Computed values

| Compound | Case | Method | Remark | ΔrE for separately adsorbed species [eV] |
|---|---|---|---|---|
| Langmuir–Hinshelwood step Zn(C2H5)2F* + MoO2F* → MoO2(C2H5)F* + Zn(C2H5)F* on Mo(110) | - | optB88-vdW//rev-vdW-DF2 | this method puts whole depositions too far uphill; a bond is so stretched that an adsorbate may be little more than its pieces | -0.10 |
| surface reaction cyclo[CH(O)CH2CH2CHCHCH](ads) → chd(ads) + O(ads) on Ru(10-15) | chd: 1,3-cyclohexadiene | optB88-vdW//rev-vdW-DF2 | not checked against measurements | -1.29 |